DFT results

| compound | symmetry | system | theory | remark | result |
|---|---|---|---|---|---|
| originally adsorbate-free Ge(100) with buckled dimer rows in p(2×2) order, with 7.8 Cl nm⁻² added by adsorption | - | removal of one surface atom as GeCl2(g), simulation cell with a 1.28 nm² cross-section parallel to the surface | RPBE//r2SCAN+rVV10 | not checked against measurements; a rebuilt layer, which a real surface needn't reach; an upper bound | E_rem, lowest value among the sites found, any ligands sourced from the surface -0.15 eV |
| perovskite (CaTiO3)_8 containing 1 substitutional Cd at Ca positions | - | zero-stress equilibrium, Pm structure, pseudocubic a ≤ b ≤ c | PBEsol | not checked against measurements; the perovskite cell's tilts and polarity may come from its cation order; includes local shifts around the defects | average a-axis polar displacement of titanium atoms 0.000 Å; mean polar off-centring of titanium along the b axis 0.038 Å; site-averaged Ti polar displacement δ_c 0.064 Å |
| α-In2Se3-type In2Se2Te monolayer ordered Se-In-Se-In-Te upward | - | AbBaC polar variant clamped to the reference lattice, the reference being the polar form with tetrahedral metal at the bottom | PBEsol | not checked against measurements; rough, as the gap is nearly or fully closed; the gap closes away from the polar form, so it's sensitive to the k-mesh | ΔE relative to the polar phase 11.25 meV per 5-atom cell |
| the reaction Ni(tmeda)Cl2* → NiCl2* + tmeda* on Al/Ni-terminated NiAl(110) precovered with 5.5 C2H5 per nm² | - | 1.64 nm² cell, tmeda: tetramethylethylenediamine | harmonic transition-state theory on RPBE//rev-vdW-DF2 | the layer has a lower arrangement that the search missed; the search may have missed a lower arrangement of the layer; DFT didn't follow the whole path; may be too fast, as any rise to the separated fragments isn't counted; may be bound too weakly, as this method favours another spin; the reactant is unbound in this method, so this means little | lg(k_fwd/s⁻¹) at 200 °C 8.1; lg(k_fwd/s⁻¹) at 300 °C 9.1; lg(k_fwd/s⁻¹) at 400 °C 9.7 |
| Al(Me-amd)I2 adsorbed on Al/Cu-terminated θ-CuAl2(101) | - | Me-amd: N,N'-dimethylacetamidinate | optB88-vdW//rev-vdW-DF2 | the same calculation in rev-vdW-DF2 missed its lab check | ΔE_ads (negative for stable adsorption) -1.82 eV; ΔE_f (vs. Al(s), CH4(g), NH3(g), HI(g), H2(g)) -0.96 eV |
| CoSi2(110) slab with one Nb atom substituted at the Si site 1.9 Å below its Co/Si-terminated surface | - | - | BEEF-vdW on rescaled rev-vdW-DF2 geometries | the same calculation in rev-vdW-DF2 missed its lab check on pure metals | energy to replace one silicon atom with niobium using the elemental solids as reservoirs 0.30 eV; segregation energy E_seg with respect to the same type of site at a depth of 3.8 Å (negative if this site is favoured) -0.19 eV |
| β-Si3N4(0001) terminated with 6.0 NH2 and 6.0 NH groups per nm² | - | reaction N-H* + GeH4 → N-GeH3* + H2 (first ligand exchange), calculated in a cell of 1.50 square nanometers | r2SCAN+rVV10 | - | highest occupied orbital energy E_HOMO of the unreacted slab (vacuum level at zero) -4.24 eV; E_LUMO of the slab vs. vacuum (before the step) -0.54 eV; change in the slab's outward dipole per supercell on going from the initial surface to the saddle point -0.45 e Å |
| RhSi | Pnma | interstitial C, under 1 bar each of CH4 and H2, if no compound forms | RPBE on rescaled r2SCAN geometries | not checked against measurements | base-10 logarithm of the solid solubility of carbon at 100 °C in atoms per matrix atom -51.2; base-10 logarithm of the solid solubility of carbon at 400 °C in atoms per matrix atom -26.1; base-10 logarithm of the solid solubility of carbon at 800 °C in atoms per matrix atom -14.1 |